Computed values

Q: What does SG4 give for AlAgO2 (10-10) (#194) (7.5 Å thick film)?
A: The electron affinity is 3.87 eV.

Task: estimate the r2SCAN result for AlWN2 (11-20) (#156) (4.5 Å thick film).
Answer: electron affinity 3.27 eV

Task: estimate the HSEsol result for ZnHg2STe2 (100) (#119) (10.9 Å thick film).
Answer: electron affinity 4.31 eV

Task: estimate the HSE06 result for K2RbP (110) (#225) (11.2 Å thick film).
Answer: electron affinity 1.84 eV